First-principles data

Within r²SCAN+rVV10, Mg₂GeZnO₄ [No. 123] is found to have an electronic density of states near the Fermi level (within about 0.2 eV) of 0.052 states/eV per atom.

Within DFT (r2SCAN), ordered Zr₀.₅Ti₀.₅Si [No. 31] (-3% uniaxial strain along [010]) is found to have an E_strained − E_unstrained of 8.961 meV/atom and a uniaxial stress (+ tensile, − compressive) of -5.773 GPa.